{"compound": "a free-standing (111) film of 3 cation layers cut from polar orthorhombic (Pca21) ZrO2", "system": "polar axis c, with 1 × (OH⁻ added on the positive face and H⁺ added on the negative face) per 46 Å² cell", "method": "r²SCAN+rVV10", "remark": "not checked against measurements", "specific surface energy (mean of both faces, relative to the crystal and free H2O at 0 K) [J/m²]": 1.17, "E_rel w.r.t. monoclinic P21/c bulk and H₂O(g) at 0 K [meV per cation]": 590.5, "E(parent bulk) − E(monoclinic P21/c bulk) [meV per cation]": 34.8, "H₂O adsorption energy per pair of charges placed on the faces, relative to the clean slab (negative if exothermic) [eV]": -2.021}
{"compound": "isolated slab with 6 metal-atom layers built from bulk antipolar Pbca HfO₂ in the (100) orientation", "system": "indexed on a 10.0 × 5.2 × 5.0 Å cell, with 3 H2O taken up on each face per 26 Å² cell", "method": "PBEsol on r²SCAN+rVV10 geometries", "remark": "the same calculation in r2SCAN+rVV10 missed its lab check", "specific surface energy (mean of both faces, relative to the crystal and free H2O at 0 K) [J/m²]": -0.55, "[E(slab + n H₂O) − E(bare slab) − n E(H₂O)]/n [eV]": -1.365}
{"compound": "unsupported 6-cation-layer (010) slab cleaved from ferroelectric o-Hf₀.₅Zr₀.₅O₂ (Pca21)", "system": "polar axis c, Hf and Zr in alternate planes, with 2 NH3 taken up on each face per 27 Å² cell", "method": "one-shot HSE06 on r²SCAN+rVV10 orbitals and geometries", "remark": "not checked against measurements", "specific surface energy (mean of both faces, relative to the crystal and free NH3 at 0 K) [J/m²]": 0.60, "E_rel w.r.t. monoclinic P21/c bulk and NH₃(g) at 0 K [meV per cation]": 231.3, "E(parent bulk) − E(monoclinic P21/c bulk) [meV per cation]": 66.1, "[E(slab + n NH₃) − E(bare slab) − n E(NH₃)]/n [eV]": -1.024}